DFT results

HSE predicts that Ag at the Si position in β-trisilicon tetranitride (overall spin moment 2 μB when the defect charge is -1, 1 μB when it is -2) (remark: from an extrapolated curve; such barriers missed their lab check, and real ones can be far lower) has a height of the crossing point above the initial-state minimum in the configuration coordinate diagram, hole capture at q = -2 of 0.96 eV.

DD-r²SCAN predicts that a vacancy of Zn next to interstitial H in InGaZnO4 (P2/m) (with its cations ordered, net spin 1 μB at charge +2 and 0 μB at charge +1) (remark: the carrier changes its orbital on the way; from an extrapolated curve; such barriers missed their lab check, and real ones can be far lower) has a height of the crossing point above the initial-state minimum in the configuration coordinate diagram, hole capture at q = +1 of 0.00 eV.

DD-r²SCAN gives K at the Ga position in gallium(III) nitride (overall spin moment 2 μB when the defect charge is 0, 1 μB when it is -1) (remark: the spin is unsure; from an extrapolated curve; such barriers missed their lab check, and real ones can be far lower) a classical activation energy for electron capture at charge 0, from the CC diagram of 0.88 eV and a height of the crossing point above the initial-state minimum in the configuration coordinate diagram, hole capture at q = -1 of 0.34 eV.

HSE predicts that Te at the O position in monoclinic hafnium dioxide (O site with Hf coordination number 3 and average bond distance 2.08 Å, supercell moment 1 μB for charge +1, 0 μB for charge 0) (remark: it has rearranged away from the named sites; one charge is never the lowest (negative U); such barriers missed their lab check, and real ones can be far lower) has a classical activation energy for electron capture at charge +1, from the CC diagram of 0.77 eV and a nonradiative electron capture barrier in the Marcus approximation, charge state +1 before capture of 0.96 eV.

HISS gives W at the Zr position in monoclinic zirconium oxide (overall spin moment 1 μB when the defect charge is +1, 2 μB when it is 0) (remark: from an extrapolated curve; such barriers missed their lab check, and real ones can be far lower) a classical activation energy for electron capture at charge +1, from the CC diagram of 0.30 eV.

r²SCAN gives the Al–vacancy pair in elemental silicon (overall spin moment 0 μB when the defect charge is +1, 1 μB when it is 0) (remark: such barriers missed their lab check, and real ones can be far lower) a height of the crossing point above the initial-state minimum in the configuration coordinate diagram, hole capture at q = 0 of 0.00 eV and an E$_{b}$ (Marcus), hole capture, q = 0 of 0.00 eV.

HSE predicts that Be at the C position in 4H-carborundum (C(k) site, total magnetization 1 μ_B (q = -1) and 0 μ_B (q = -2)) (remark: the same atoms are lower as another defect; from an extrapolated curve; such barriers missed their lab check, and real ones can be far lower) has a height of the crossing point above the initial-state minimum in the configuration coordinate diagram, hole capture at q = -2 of 2.03 eV.

HSE gives the Au interstitial in α-aluminium oxide (overall spin moment 1 μB when the defect charge is 0, 0 μB when it is -1) (remark: one charge is never the lowest (negative U); one vibration describes it poorly; such barriers missed their lab check, and real ones can be far lower) a classical activation energy for electron capture at charge 0, from the CC diagram of 0.62 eV, a nonradiative electron capture barrier in the Marcus approximation, charge state 0 before capture of 0.19 eV and an E$_{b}$ (Marcus), hole capture, q = -1 of 2.35 eV.